crystal; symmetry; method; result
K2Pd3US6; Fmmm; DFT-r2SCAN; magnetic moment on the uranium atom 1.80 Bohr magnetons
sodium lanthanum plutonium selenide Na3LaPu2Se6; No. 12; r2SCAN+rVV10; magnetic moment on the plutonium atom 4.82 Bohr magnetons
Co2Ni5Pt; Immm; DFT-r2SCAN; "magnetic moment on the cobalt atom 2.04 Bohr magnetons; magnetic moment on the platinum atom 0.27 Bohr magnetons"
quadruple perovskite NaCu3Ru4O12; -; r2SCAN+U; "magnetic moment on the copper atom -0.54 Bohr magnetons; magnetic moment on the ruthenium atom 1.12 Bohr magnetons; magnetic moment on the oxygen atom 0.13 Bohr magnetons"
LiVO(CO3); P21/c; r2SCAN+U; magnetic moment on the vanadium atom 1.53 Bohr magnetons
Mo-Fe-Ni compound MoFe2Ni; No. 119; DFT-r2SCAN; magnetic moment on the molybdenum atom -0.67 Bohr magnetons
bismuth gallium oxide Bi6GaO12; No. 148; DFT-r2SCAN; magnetic moment on the bismuth atom 0.03 Bohr magnetons
Rb2KUCl8; P2/m; r2SCAN+U; magnetic moment on the uranium atom 1.12 Bohr magnetons
sodium thallium plutonium fluoride NaTlPuF6; No. 163; DFT-r2SCAN; magnetic moment on the plutonium atom 3.51 Bohr magnetons
Sr2Ca3Ga2; C2/m; DFT-r2SCAN; magnetic moment on the gallium atom 0.07 Bohr magnetons
sodium gadolinium palladium fluoride NaGdPd2F8; No. 97; DFT-r2SCAN; magnetic moment on the gadolinium atom 6.88 Bohr magnetons
cobalt iron chromium oxide CoFeCrO4; No. 76; r2SCAN+U; "magnetic moment on the cobalt atom 2.54 Bohr magnetons; magnetic moment on the iron atom -3.74 Bohr magnetons; magnetic moment on the chromium atom 2.36 Bohr magnetons"
yttrium chromium gold carbide Y2CrAuC; No. 123; DFT-r2SCAN; "magnetic moment on the yttrium atom -0.03 Bohr magnetons; magnetic moment on the chromium atom 2.33 Bohr magnetons; magnetic moment on the carbon atom -0.22 Bohr magnetons"
Y2Co5Ga4; Fmmm; DFT-r2SCAN; "magnetic moment on the yttrium atom -0.15 Bohr magnetons; magnetic moment on the gallium atom -0.04 Bohr magnetons"
Pu2NSCl2; No. 26; r2SCAN+rVV10; "magnetic moment on the nitrogen atom -0.28 Bohr magnetons; magnetic moment on the sulfur atom -0.11 Bohr magnetons"
AgOs2F12; P-1; r2SCAN+rVV10; "magnetic moment on the silver atom -0.25 Bohr magnetons; magnetic moment on the osmium atom 1.20 Bohr magnetons"